Within PET-OMAD-S+D3(BJ) (machine-learned potential), W3MoS4O4 (Pm) is found to have a compression modulus of 71 GPa.